First-principles data

the tetragonal CaNiRhSi<sub>2</sub>(100) surface (space group #119) (t<sub>film</sub> = 4.0 Å) was studied in GGA-PBEsol, where its electronic density of states near the Fermi level (within about 0.2 eV) equals 0.574 states/eV per atom.

TbIrSi3 (space group I4mm) was studied in r²SCAN, where its electronic density of states near the Fermi level (within about 0.4 eV) equals 0.628 states/eV per atom, its spin polarization near the Fermi level equals -57.59 % and its maximum spin magnetic moment on a single atom equals 5.949 μB.